Calculated properties

crystal	symmetry	system	functional	remark	substitution energy E<sub>sub</sub> [eV]
Mg<sub>2</sub>ScZn	P4mm, no. 99	cadmium on the zinc site (CdZn), sublattice concentration 1/8	DFT-LDA	doubtful: it includes the strain energy of another functional's geometry	0.07
wurtzite-derived ZnSiN<sub>2</sub>	-	tin on the silicon site (SnSi), sublattice concentration 1/8	r2SCAN-L	doubtful: it includes the strain energy of another functional's geometry	3.94
PtSe<sub>2</sub>	-	aluminum on the platinum site (AlPt) in a sheet, sublattice concentration 1/12	PET-OMAD-S (machine-learned potential)	-	-0.98
CaMgZn2Al2	P-3m1	Hg substituting for Zn, 1 in 12	r2SCAN+SOC	-	-0.34
TiNb<sub>2</sub>Mo	Fm-3m, no. 225	tungsten on the niobium site (WNb), sublattice concentration 1/32	optB88-vdW	doubtful: it includes the strain energy of another functional's geometry	-0.01
tetragonal Pt3Al	I4/mcm	Bi at the Al position, 1 in 8	DFT (PBEsol)	-	2.84
orthorhombic AgCNS	Pnnm	Te substituting for Ag, 1 in 8	AM05	doubtful: it includes the strain energy of another functional's geometry	1.38
NbRhCo<sub>2</sub>	P4/mmm, no. 123	copper on the rhodium site (CuRh), sublattice concentration 1/8	DFT-LDA	doubtful: it includes the strain energy of another functional's geometry	0.81